First-principles data

Crystal & Case & Theory & Remark & Result \\
\hline
amorphous HfO$_{2}$ slab terminated by 6.7 F per nm² & reaction F* + MoOCl4 → Cl* + MoOFCl3, 1.19 nm² cell & rev-vdW-DF2//r2SCAN+rVV10 & not checked against measurements; one patch of a glass that a learned potential made; the slab has a lower form & reaction energy from the separated reactants to the adsorbed products -1.04 eV; reaction energy to the fully separated products, referenced to the separated reactants 0.17 eV; gaseous product desorption energy 1.21 eV \\
dried amorphous SiO2, with strained, exposed Si and 1.4 free OH per nm² & reaction O-H* + RuCp2 → O-Ru(C5H5)* + CpH (RuCp2 = bis(cyclopentadienyl)ruthenium), 1.45 nm² cell & HSE06-D3(BJ)//r2SCAN+rVV10 & not checked against measurements; one patch of a glass that a learned potential made; the slab has a lower form & reaction energy from the separated reactants to the adsorbed products 0.56 eV; reaction energy to the fully separated products, referenced to the separated reactants 2.05 eV; gaseous product desorption energy 1.49 eV \\
bare Ir(111) surface & reaction [C4H9S]* + MoO2Cl2 → Cl* + [C4H9S]MoO2Cl at a full inhibitor layer of butanethiol (bound by BuSH → C4H9S* + ½ H2; 5.7 per nm²), 1.59 nm² cell & optB88-vdW//r2SCAN+rVV10 & not checked against measurements & reaction energy to the fully separated products, referenced to the separated reactants 2.56 eV \\
OH- and NH-terminated β-Si$_{3}$N$_{4}$(0001) (6.0 OH/nm², 6.0 NH/nm²) & reaction O-H* + Ru(C6H6)(chd) → O-Ru(C6H6)(chd·H)* (Ru(C6H6)(chd) = (benzene)(1,3-cyclohexadiene)ruthenium), 1.50 nm² cell & rev-vdW-DF2//r2SCAN+rVV10 & not checked against measurements; the slab has a lower form & reaction energy from the separated reactants to the adsorbed products -0.02 eV \\
bare Cu(111) surface & reaction Co(iPr-amd)2 → C16H33CoN4* + H* (by C-H scission; Co(iPr-amd)2 = bis(N,N'-diisopropylacetamidinato)cobalt), 1.48 nm² cell & rev-vdW-DF2//r2SCAN+rVV10 & not checked against measurements & reaction energy from the separated reactants to the adsorbed products -1.16 eV \\
bare Mo(110) surface & reaction CoCp(CO)2 → C7H4CoO2* + H* (by C-H scission; CoCp(CO)2 = dicarbonyl(cyclopentadienyl)cobalt), 1.12 nm² cell & r2SCAN+rVV10 & not checked against measurements & reaction energy from the separated reactants to the adsorbed products -4.91 eV \\
bare TiN(100) & reaction C4H7O* + H2O → butanal + OH* at a full inhibitor layer of butanal (bound by butanal → C4H7O* + ½ H2; 5.6 per nm²), 1.78 nm² cell & optB88-vdW//r2SCAN+rVV10 & r2SCAN+rVV10 missed its lab check on layers' densities and losses; other bonds change too & reaction energy from the separated reactants to the adsorbed products -1.24 eV; reaction energy to the fully separated products, referenced to the separated reactants 0.06 eV; gaseous product desorption energy 1.30 eV \\
wurtzite-structure (B4) CoO(0001) with 5.7 bridging OH per nm², standing in for the native oxide of cobalt & reaction [C6H6N]* + Ru(EtCp)2 → EtCp* + [C6H6N]Ru(EtCp) (Ru(EtCp)2 = bis(ethylcyclopentadienyl)ruthenium) at a full inhibitor layer of aniline (bound by aniline + OH* → C6H6N* + H2O; 3.6 per nm²), less one molecule per cell,, 1.40 nm² cell & optB88-vdW//r2SCAN+rVV10 & not checked against measurements; this method nearly closes the oxide's gap & reaction energy to the fully separated products, referenced to the separated reactants 2.48 eV \\
disordered RuO$_{2}$ on Ru(0001) with an OH density of 3.8 nm⁻² (ruthenium native-oxide model) & reaction MoCl5 → MoCl4* + Cl* at a full inhibitor layer of 3-hexyne (bound by hexyne → C6H10*; 0.6 per nm²), 1.57 nm² cell & optB88-vdW//r2SCAN+rVV10 & not checked against measurements; its electronic state is in doubt; one patch of a glass that a learned potential made & reaction energy from the separated reactants to the adsorbed products -1.93 eV \\
silicon (100) surface, 2×1 dimer reconstruction, with one chlorine atom on each dimer atom & reaction Cl* + Si3H8 → H* + SiH(SiH3)2Cl, 1.18 nm² cell & r2SCAN+rVV10 & not checked against measurements & reaction energy from the separated reactants to the adsorbed products -0.37 eV; reaction energy to the fully separated products, referenced to the separated reactants 0.03 eV; gaseous product desorption energy 0.39 eV \\
amorphous MoO3 with 4.1 OH per nm² (a model of molybdenum's native oxide) & reaction O-H* + Ru(EtCp)2 → O-Ru(EtCp)* + EtCpH (Ru(EtCp)2 = bis(ethylcyclopentadienyl)ruthenium) at a full inhibitor layer of 3-hexyne (bound by hexyne + H* → C6H11*; 2.7 per nm²), less one molecule per cell,, 1.46 nm² cell & optB88-vdW//r2SCAN+rVV10 & not checked against measurements; one patch of a glass that a learned potential made & reaction energy from the separated reactants to the adsorbed products -0.53 eV \\
hydroxyl-covered hexagonal La$_{2}$O$_{3}$(0001) (OH coverage 10.0 nm⁻²) & reaction [C6H5N]H* + Hf(NMe2)4 → [C6H5N]Hf(NMe2)3* + HNMe2 (Hf(NMe2)4 = tetrakis(dimethylamido)hafnium) at a full inhibitor layer of aniline (bound by aniline + OH* → C6H6N* + H2O; 3.3 per nm²), 1.20 nm² cell & r2SCAN+rVV10 & not checked against measurements; other bonds change too; the slab has a lower form; the surface has many forms, and lower ones may exist & reaction energy from the separated reactants to the adsorbed products 0.81 eV; reaction energy to the fully separated products, referenced to the separated reactants 0.56 eV \\